Calculated properties

an isolated neutral Se–Tl atom pair (lowest electronic state found, head-on collision, by centre-of-mass energy) was studied in scalar-relativistic Hartree-Fock (remark: not checked against measurements; lacks spin-orbit coupling, which matters here), where its distance of closest approach at 1 eV equals 2.034 angstrom, its distance of closest approach at 3 eV equals 1.917 angstrom, its distance of closest approach at 10 eV equals 1.710 angstrom, its distance of closest approach at 30 eV equals 1.471 angstrom and its distance of closest approach at 100 eV equals 1.191 angstrom. Within LC-ωPBE-D3(BJ)/SMD//B3LYP-D4, the aqueous cleavage of the Si-O bond of Si(OH)2-O in the ring Si(OH)2O(SiH2O)4 (a cluster model of SiO2) by HF2⁻ (3 further explicit waters, etchant at 1 mol/L, associative path) (remark: this method missed its lab check) is found to have an overall free-energy barrier ΔG‡ (25 °C, largest climb from the reactants or any earlier minimum) of 53.2 kJ/mol and a per-bond log10 TST rate (rate in s⁻¹) for 1 M etchant at T = 25 °C of 3.5. The reaction Ru(acac)2(CO)2 → Ru(acac)2(CO)* + CO (Ru(acac)2(CO)2 = bis(acetylacetonato)dicarbonylruthenium) on OH-terminated amorphous SiO₂ (4.1 OH nm⁻²) (1.45 nm² cell) was studied in ωB97M-V//r²SCAN+rVV10 (remark: r2SCAN+rVV10 missed its lab check on barriers; one patch of a glass that a learned potential made; the slab has a lower form), where its surface reaction barrier starting from the adsorbed state equals 1.75 eV and its ETS − E(separated reactants) equals 0.36 eV. Within r²SCAN+rVV10//rev-vdW-DF2, the reaction MoF6* + SiH3* → MoF5* + SiH3F* on Si-terminated hexagonal MoSi2(10-11) (remark: the same calculation in rev-vdW-DF2 missed its lab check; the surface itself rearranges; only an estimate, as no saddle converged; further bonds break past the saddle) is found to have an Ea relative to separately adsorbed reactants of 2.33 eV. fluorine substituting for oxygen in amorphous indium gallium oxide with In:Ga = 3:1 (at an O site originally bonded to Ga at 1.84 Å, Ga at 1.98 Å, In at 2.24 Å, In at 2.43 Å) was studied in r2SCAN (remark: a learned potential made the glass; not checked against measurements; one site in one model), where its ΔE_rxn of O vacancy filling (½F₂ reference, charge 0 → +1, EF = EC, negative when favored) equals -4.90 eV and its ΔE_rxn of O vacancy filling (½F₂ reference, charge +2 → +1, EF = EC, negative when favored) equals -3.66 eV. Within rev-vdW-DF2, Co in place of one Al atom 2.4 Å below the Al(111) surface (remark: a lower magnetic state may have been missed) is found to have a height of the cobalt atom over the uppermost atoms of the pristine surface of -2.54 angstrom, a Co off-centering distance of 0.15 angstrom, a nearest-neighbor Co–Al distance of 2.63 angstrom, a Co Bader charge of -1.12 e and a maximal displacement magnitude among host atoms of 0.14 angstrom. An In atom (bonded to 6 O at 2.07 to 2.25 Å) in InGaZnO₄ in a low-density amorphous state at 5.53 g/cm³ (defect-free, quenched sample 5) was studied in HSE06 on r²SCAN geometries (remark: such values missed their lab check, which had only other elements; a learned potential made the glass; the sign means little, as η is near 1), where its quadrupole coupling constant C_Q of ¹¹⁵In equals -163 MHz. gaseous GaCl3(SMe2) (name: trichloro(dimethyl sulfide)gallium) was studied in r²SCAN-D4//ωB97X-D3(BJ) (remark: not checked against measurements), where its IP_vert equals 9.86 eV, its adiabatic IE to a weakly bound cationic complex of fragments equals 9.14 eV, its AEA to a weakly bound anionic complex of fragments equals 1.14 eV and its anion VDE (anion is a weakly bound complex of fragments) equals 3.49 eV. Within rev-vdW-DF2, a pair of identically oriented H-MoTe₂ monolayers gliding over each other from AbA BcB to AbA CaC stacking (sites lettered from the bottom, anions in capitals) (remark: not checked against measurements; sensitive to the choice of valence shells) is found to have a binding energy between the layers of 22.60 meV/Å^2, a barrier height along the sliding path of 22.48 meV per unit cell, an activation energy per unit area for layer sliding of 2.092 meV/Å^2 and a peak shear stress between the layers of 523 MPa. Within HSE06-D3(BJ)//r²SCAN+rVV10, the reaction C2H4(g) → C2H4* (addition to dangling bonds; one C atom bonds to each site) at the two atoms of one dimer (bare Si and bare Si) on otherwise H-terminated Si(001)-(2×1) (2.36 nm² cell) (remark: not checked against measurements) is found to have a precursor-state adsorption energy before reaction (negative = bound) of -0.70 eV and an energy of reaction, from isolated reactants to product of -2.47 eV. Within r2SCAN, S substituting for Ni at the Σ5 (210)[001] symmetric tilt grain boundary in NiAl with the CsCl structure (one solute atom per 0.73 nm²) (remark: not checked against measurements; the host has moments that may be an artifact) is found to have a Rice-Wang embrittlement energy per solute atom, signed negative for embrittlers and positive for cohesion enhancers, solute at its lowest-energy site on either fracture surface of -3.17 eV, a work of separation with solute minus that without, per area (solute at the most stable site of either fracture surface) of -0.69 J/m^2 and an E(solute at its most stable site on either fracture surface) − E(solute substituted in bulk NiAl) of -4.66 eV. the gas-phase reaction Sn(NEtMe)4 + NH3 → Sn(NH2)(NEtMe)3 + HNEtMe was studied in PBE0-D3(BJ), where its absolute value of the TS imaginary frequency equals 1223 cm⁻¹, its interatomic distance between nitrogen and hydrogen in the transition state, for the bond that breaks equals 1.301 angstrom, its interatomic distance between tin and nitrogen in the transition state, for the bond that breaks equals 2.227 angstrom, its length of the incipient N-H bond at the first-order saddle point equals 1.279 angstrom and its length of the incipient Sn-N bond at the first-order saddle point equals 2.265 angstrom. Within transition-state theory on optB88-vdW//r²SCAN+rVV10, the reaction Ru(chd)(CO)3 → Ru(chd)(CO)2* + CO* (Ru(chd)(CO)3 = tricarbonyl(1,3-cyclohexadiene)ruthenium) at a full inhibitor layer of butylphosphonic acid (bound by BuPO3H2 → PC4H10O3* + ½ H2; 5.6 per nm²) on clean TiN(100) (1.78 nm² cell, gas at 10 Pa) (remark: not checked against measurements; a surface atom is drawn up, over an unknown barrier; from a constrained structure, not a true saddle; its electronic state is in doubt; with estimated vibrations) is found to have a log10 of the first-order rate constant for reaction of the adsorbed species, in s⁻¹, at 250 °C of -72.6. Y at a substitutional site in diamond (C) (charge -1, no free-carrier scattering, 1e20 defects/cm³) was studied in HSE06 (partly with r²SCAN force constants) + T-matrix and Boltzmann transport (remark: the same calculation in r2SCAN missed its lab check on dopants that give free carriers; from a small supercell, whose images affect the defect strongly), where its mean inverse phonon lifetime at 4 THz from the defect mass difference alone equals 2.5 ns⁻¹, its mean inverse phonon lifetime at 6 THz from the defect mass difference alone equals 26 ns⁻¹, its mean inverse phonon lifetime at 8 THz from the defect mass difference alone equals 350 ns⁻¹, its mean inverse phonon lifetime at 12 THz from the defect mass difference alone equals 170 ns⁻¹, its mean inverse phonon lifetime at 16 THz from the defect mass difference alone equals 69 ns⁻¹ and its mean inverse phonon lifetime at 24 THz from the defect mass difference alone equals 75 ns⁻¹. Within r²SCAN+rVV10//rev-vdW-DF2, AlH(CH₃)I/Al₃Ta(110) (Al-terminated) (remark: the same calculation in rev-vdW-DF2 missed its lab check) is found to have an adsorbate binding energy (negative = attractive) of -2.32 eV and a formation energy relative to Al(s), CH₄(g), HI(g) and H₂(g) of -2.16 eV. the dissociation of adsorbed AlClI into adsorbed AlCl and I on the Al/Rh-terminated RhAl(110) surface was studied in rev-vdW-DF2 (remark: this method puts whole depositions too far uphill; a pose with a barely broken bond is lower), where its ΔEr (each adsorbed species calculated separately) equals -0.64 eV. Within r²SCAN with spin–orbit coupling + Boltzmann transport with a constant relaxation time, Hf₂CuSb₃ [P-4m2, no. 115] (r2SCAN structure) (remark: the same calculation in r2SCAN missed its lab check on Hall coefficients for a constant mean free path; a component's sign depends on the scattering that is assumed; so anisotropic that a polycrystal's value can lie far from the mean) is found to have an ordinary low-field Hall coefficient RH for B ∥ a at 295 K (negative for electrons) of 2.30 ×10⁻¹⁰ m³/C, a 295 K low-field ordinary Hall coefficient (B along c, electrons negative, holes positive) of 1.45 ×10⁻¹⁰ m³/C and an ordinary Hall coefficient R0 in the weak-field limit at 295 K, averaged over directions (negative for electron-like carriers) of 2.01 ×10⁻¹⁰ m³/C. Within PBEsol, Co [P6₃/mmc, no. 194] (in compression along [10-10], other stresses relaxed) is found to have a d(Co–Co) of the most stretched bond at a compressive strain of 8.4% of 2.625 angstrom, a d(Co–Co) of the most stretched bond at a compressive strain of 9% of 2.658 angstrom, a d(Co–Co) of the most stretched bond at a compressive strain of 9.2% of 2.672 angstrom, a d(Co–Co) of the most stretched bond at a compressive strain of 9.5% of 2.689 angstrom and a d(Co–Co) of the most stretched bond at a compressive strain of 10% of 2.779 angstrom. the gas-phase reaction AlCpI2 → AlI2 + Cp was studied in ωB97M(2)//PBE0-D3(BJ) (remark: not checked against measurements), where its ΔH_298K of reaction equals 329.3 kJ/mol. Within RPBE, Ti/Mo(110) (single adatom) (unreacted with the surface) (remark: the same calculation in r2SCAN+rVV10 missed its lab check) is found to have a binding energy relative to the free atom (positive = bound) of 4.67 eV. Within optB88-vdW//r²SCAN+rVV10, pentakis(dimethylamido)tantalum adsorbed on a full inhibitor layer of bis(dimethylamino)dimethylsilane (bound by SiMe2(NMe2)2 → SiC4H12N* + C2H6N*; 1.3 per nm²), less one molecule per cell, on bare W(110) (1.48 nm² cell) (remark: not checked against measurements; its electronic state is in doubt) is found to have an energy of molecular adsorption, with negative values meaning bound of -1.34 eV. Ni on Ga's site in beta-Ga2O3 [C2/m] (octahedral Ga site, charge -1, 2 unpaired electrons, no free-carrier scattering, 1e20 defects/cm³, averaged over directions) was studied in HSE06 (partly with r²SCAN force constants) + T-matrix and Boltzmann transport (remark: the same calculation in r2SCAN missed its lab check on dopants that give free carriers; leaves out scattering by the defect's spin or reorientation), where its κL (300 K, defect mass perturbation only) equals 16.2 W/m-K. Pb-doped monoclinic Hf₀.₅Zr₀.₅O₂ (P21/c) with Pb on 3.12% of cation sites and charge-compensating vacancies on 1.56% of O sites (stress-free, one quasi-random Zr16Hf15PbO63 cell) was studied in r²SCAN+rVV10 (remark: not checked against measurements), where its average ion-clamped dielectric constant ε∞ equals 4.83. the surface reaction CuI(ads) → Cu(ads) + I(ads) on Al-terminated θ-CuAl₂(001) was studied in harmonic transition-state theory on rev-vdW-DF2 (remark: this method missed its lab check on barriers; the saddle has no imaginary mode on a rigid slab; the surface itself rearranges), where its log10(k1/s⁻¹), forward step, T = 200 °C equals 8.7, its log10(k1/s⁻¹), forward step, T = 300 °C equals 9.3, its log10(k1/s⁻¹), forward step, T = 400 °C equals 9.7 and its log10 of the reactive sticking probability at 300 °C equals 0.0. Within PBEsol at r²SCAN's lattice, Mg on Si's site in β-Si3N4 [P63/m] (charge 0, Cs symmetry, local vibrational mode: the 2nd highest of 6, mostly of atoms other than the defect's Mg) (remark: may lie within the host's longitudinal optical band) is found to have a ν_harm of 1142 cm⁻¹. HfO₂, polar orthorhombic phase (Pca21) ((011) film at -1% biaxial strain) was studied in r²SCAN+rVV10, where its calculated density equals 10.680 g cm⁻³ and its effective polar-mode frequency equals 320 cm⁻¹. Within ωB97X-D3(BJ), gaseous ZnMe(CH2tBu) (name: methyl(neopentyl)zinc) is found to have a net atomic charge of zinc in the Hirshfeld scheme of 0.47 e, a methyl ligand Hirshfeld charge q(Me) of -0.24 e and a Hirshfeld charge on the neopentyl ligand of -0.22 e. NO_ads → N_ads + O_ads on the (111) surface of iridium was studied in rev-vdW-DF2, where its N-O separation at the saddle point for the dissociating bond equals 1.87 angstrom, its magnitude of the imaginary vibrational wavenumber at the saddle point, slab kept rigid equals 420 cm⁻¹, its Q_ads^TS (Bader, net) equals -1.01 e and its ZPE(TS) − ZPE(reactant state) equals -0.06 eV. Within LAK on r²SCAN geometries, an O atom (bonded to 2 Ga and 1 Zn; 2.75 Å from the defect) (the lower in coupling of 2 such) at interstitial H (charge -1; as H on metal; nearest metals Ga at 1.6 Å, Zn at 1.8 Å, Ga at 2.9 Å, Ga at 3.2 Å and Zn at 3.2 Å) in amorphous Ga-Zn oxide (Ga:Zn = 2:1) (remark: such values missed their lab check; a learned potential made the glass; usually not the lowest form at this charge; includes a lasting rearrangement of the glass) is found to have a ¹⁷O C_Q of 4.06 MHz. wurtzite AlN alloyed with Y at 16.7% of the cation sites ((0001) film at +3% biaxial strain, one quasi-random Al40Y8N48 cell) was studied in r²SCAN+rVV10, where its cell volume normalised by the number of cation sites equals 23.63 Å³, its c/a axial ratio equals 1.490, its average internal structural parameter u equals 0.3983 and its mean biaxial stress (tension positive) equals 9.8 GPa. Within PW6B95-D3(BJ)//ωB97X-D3(BJ), TaF₅ + CH₃ → TaF₄ + CH₃F (abstraction, gas phase) (remark: the same calculation in ωB97M-V missed its lab check on transition metals' reaction enthalpies; strong spin-orbit coupling is left out) is found to have a 298 K reaction enthalpy of 105.9 kJ/mol. Within rev-vdW-DF2, an adlayer of CH3O on Hf/N-terminated HfN(100) (1.03 nm² cell) (remark: not checked against measurements; the surface itself rearranges; the program warned about an electronic state) is found to have a coverage-dependent average formation energy per adsorbate, θ = 11.7 nm⁻², relative to CH₄, H₂O and H₂ in the gas phase of -0.20 eV.